crystal	space group	case	functional	remark	defect formation energy [eV]
PtSeTe	#156	Pt_Te⁰ center, 27-atom cell, from the pure elements	PET-MAD-S 1.6 (machine-learned potential)	doubtful: it includes the strain energy of another functional's geometry	0.92
GaB5As6	#25	Va_B⁰ center (site 3 of 3), 24-atom cell, from the pure elements	PBEsol	-	1.96
ordered MoS1.5Se0.5	#164	Se_S⁰ center (site 2 of 3), 36-atom cell, from the pure elements	PBE	doubtful: it includes the strain energy of another functional's geometry	0.56
ordered Hf0.25Zr0.75O2	#115	Va_O⁰ center (site 3 of 4), 48-atom cell, from the pure elements	optB88-vdW	doubtful: it includes the strain energy of another functional's geometry	6.78
GaAlO3	#8	Va_O⁰ center (next to 1 Al and 3 Ga), 30-atom cell, from the pure elements	RPBE	doubtful: it includes the strain energy of another functional's geometry	4.21
NaLiClBr	#160	Va_Br⁰ center, 28-atom cell, from the pure elements	SCAN	doubtful: it includes the strain energy of another functional's geometry	4.59
W3MoSe4Te4	#8	Va_W⁰ center (next to 5 Se and 1 Te), 24-atom cell, from the pure elements	PBE+D3(BJ)	-	4.09
ordered Sn0.3Ge0.6Si0.1	#8	Va_Sn⁰ center (site 3 of 3), 30-atom cell, from the pure elements	PBE	-	1.86
antifluorite Na2Te	-	Li_i⁰ center, 24-atom cell, Te-rich	PBE+D3	doubtful: it includes the strain energy of another functional's geometry	0.76
InGa2Al2N5	Cm	neutral Al vacancy (site 2 of 2), 30-atom cell, from the pure elements	MACE-MPA-0 (machine-learned potential)	-	8.65
GaAlAs2	Cm	neutral Ga vacancy (site 2 of 3), 36-atom cell, from the pure elements	PET-OMat-S+D3(BJ) (machine-learned potential)	-	3.34
fluorite CdF2	#225	Cu_i⁰ center, 24-atom cell, F-rich	SevenNet-0 (machine-learned potential)	-	2.22
In2AlP3	#164	In_P⁰ center (next to 6 In), 24-atom cell, from the pure elements	PET-MAD-S 1.6 (machine-learned potential)	-	0.96
Al4BAs5	Cm	neutral As vacancy (site 3 of 5), 30-atom cell, from the pure elements	MACE-MPA-0 (machine-learned potential)	-	2.92
ordered Ge0.3Si0.7	#1	Si_i⁰ center, 30-atom cell, Ge-rich	LDA	doubtful: it includes the strain energy of another functional's geometry	3.31
Cd2SeTe	P3m1	neutral Te-on-Se antisite, 36-atom cell, from the pure elements	LAK	doubtful: it includes the strain energy of another functional's geometry	0.48
L21 VFe2Al	-	neutral antisite vanadium on the Fe sublattice, 32-atom cell, from the pure elements	SevenNet-l3i5 (machine-learned potential)	-	1.31
TiSb2	#140	Sb_Ti⁰ center, 24-atom cell, Sb-rich	PBE	doubtful: it includes the strain energy of another functional's geometry	2.14
GaAlAsSb	#6	Al_Sb⁰ center (site 2 of 2), 32-atom cell, from the pure elements	PBEsol	-	1.88
Ta3Al5	#47	Va_Al⁰ center (site 1 of 4), 32-atom cell, Ta-rich	r2SCAN	-	2.08
SiO2	I-4m2	neutral O vacancy (site 3 of 3), 30-atom cell, O-rich	RPBE	doubtful: it includes the strain energy of another functional's geometry	4.81
Ta5NbC3N3	#44	Va_N⁰ center (next to 5 Ta), 36-atom cell, from the pure elements	PBEsol	-	2.85
RbFeTe2	#15	Va_Rb⁰ center, 32-atom cell, from the pure elements	PBE	-	2.25
ScTiH4	#166	Sc_Ti⁰ center, 24-atom cell, from the pure elements	LDA	doubtful: it includes the strain energy of another functional's geometry	-0.61
GeSiO4	Cmmm	neutral Si-on-Ge antisite, 24-atom cell, from the pure elements	PBEsol	doubtful: it includes the strain energy of another functional's geometry	-2.70
TaWSe4	#187	Va_Ta⁰ center, 24-atom cell, from the pure elements	PBE	doubtful: it includes the strain energy of another functional's geometry	3.65
Na6Cl5Br	P2/m	neutral Na vacancy (site 3 of 4), 24-atom cell, from the pure elements	PBE	-	4.60
ScInGa2O6	#146	O_i⁰ center, 40-atom cell, from the pure elements	PBEsol	-	1.85
ScGe2SbTe5	#156	Va_Te⁰ center (next to 3 Sb), 36-atom cell, from the pure elements	PET-OMAD-S (machine-learned potential)	doubtful: it includes the strain energy of another functional's geometry	1.33
Na2WO4	Fd-3m	neutral Na-on-W antisite, 56-atom cell, from the pure elements	r2SCAN	doubtful: it includes the strain energy of another functional's geometry	15.98
C15 ZrMo2	#227	Va_Zr⁰ center, 24-atom cell, Zr-rich	LAK	doubtful: it includes the strain energy of another functional's geometry	5.56
ordered Si0.5Ge0.5	#8	Si_Ge⁰ center (site 4 of 6), 36-atom cell, Si-rich	PBEsol	-	0.01